CoFe7 (space group R-3m), (11-23) surface plane by r2SCAN meta-GGA -> γ_surf 2.70 J m⁻²
Al6Co (space group Cmcm), (101) surface plane, nonmagnetic calculation by DFT (PBEsol) -> γ_surf 1.03 J m⁻²
InSb-IV (space group Cmcm), (021) surface plane by r2SCAN+rVV10 -> γ_surf 0.48 J m⁻²
Y5SbSe4 (space group Immm), (105) surface plane by r2SCAN meta-GGA -> γ_surf 0.51 J m⁻²
ThHf2Co9 (space group R-3m), (02-21) surface by r2SCAN meta-GGA -> γ_surf 2.14 J m⁻²
Ga5La3O12 (space group Ia-3d), (100) surface plane by r2SCAN meta-GGA -> γ_surf 1.39 J m⁻²
MoCr2 (space group Fd-3m), (111) surface, no spin by r2SCAN+rVV10 -> γ_surf 3.88 J m⁻²
KCuZrSe3 (space group Cmcm), (010) surface by r2SCAN meta-GGA (remark: may be polar) -> γ_surf 0.67 J m⁻²
ZnMg2Sc (space group I4/mmm), (100) surface plane by r2SCAN meta-GGA -> γ_surf 1.15 J m⁻²
AuGe4 (space group Ccce), (010) surface plane, another cut of the same face by r2SCAN meta-GGA -> γ_surf 0.59 J m⁻²
AlSc2Si2 (space group P4/mbm), (201) surface plane by r2SCAN+rVV10 -> γ_surf 1.55 J m⁻²
SrSb3 (space group C2/m), (201) surface plane by r2SCAN meta-GGA -> γ_surf 0.44 J m⁻²
Ga2Sr3O6 (space group R-3m), (10-10) surface plane by r2SCAN meta-GGA (remark: perhaps lowered by a distortion) -> γ_surf 1.00 J m⁻²
AlFe4Y (space group F-43m), (100) surface plane by r2SCAN meta-GGA -> γ_surf 1.76 J m⁻²
Hf3InN2 (space group P6_3/mmc), (20-23) surface plane by r2SCAN meta-GGA -> γ_surf 1.78 J m⁻²
Mg3V2O8 (space group Cmce), (120) surface by r2SCAN meta-GGA -> γ_surf 1.13 J m⁻²
HgCuAgSiS4 (space group I-4), (110) surface plane by r2SCAN+rVV10 -> γ_surf 0.61 J m⁻²
Sc6BiSe5 (space group C2/m), (131) surface plane by r2SCAN meta-GGA -> γ_surf 0.48 J m⁻²
GaIn2Cu3Se6 (space group C2), (001) surface plane by r2SCAN meta-GGA -> γ_surf 0.41 J m⁻²
Rh2NiErB (space group P4/mmm), (101) surface plane, nonmagnetic calculation by r2SCAN meta-GGA -> γ_surf 2.25 J m⁻²
ThLa2S5 (space group Pnma), (011) surface plane by r2SCAN meta-GGA -> γ_surf 0.67 J m⁻²
Fe2Co3Ga (space group P-3m1), (11-21) surface by r2SCAN meta-GGA -> γ_surf 2.59 J m⁻²
Ni12Fe3Nb (space group P4/mmm), (201) surface plane by r2SCAN meta-GGA -> γ_surf 2.66 J m⁻²
SrSmAlO4 (space group I4mm), (101) surface by r2SCAN meta-GGA -> γ_surf 1.55 J m⁻²
ε-FeSi, (221) surface plane, nonmagnetic calculation by DFT (PBEsol) (remark: may be polar) -> γ_surf 2.97 J m⁻²
V2NiO6 (space group P-1), (010) surface plane by r2SCAN meta-GGA -> γ_surf 0.54 J m⁻²
YNb2O6 (space group C2/m), (20-1) surface by r2SCAN+rVV10 -> γ_surf 0.99 J m⁻²
InZn2NaTe4 (space group I-4), (110) surface plane by r2SCAN meta-GGA -> γ_surf 0.33 J m⁻²
inverse spinel Fe2NiO4 (space group Imma), (211) surface plane by r2SCAN+U (remark: may be polar) -> γ_surf 1.64 J m⁻²
D019 AlTi3, (10-10) surface plane by r2SCAN meta-GGA -> γ_surf 2.21 J m⁻²
Sn2Nb2O7 (space group C2/m), (001) surface by r2SCAN meta-GGA -> γ_surf 0.21 J m⁻²
V2CeO5 (space group Cmcm), (010) surface plane by r2SCAN meta-GGA -> γ_surf 0.90 J m⁻²